{"formula": "CaS3", "sg": "Aea2", "xc": "HSE06", "remark": "without LO-TO splitting", "highest zone-center phonon frequency [cm⁻¹]": 524}
{"formula": "RhAgRb2F6", "sg": "#225", "case": "on the lattice of Cs2AgRhF6", "xc": "HSE06", "computed band gap [eV]": 3.76}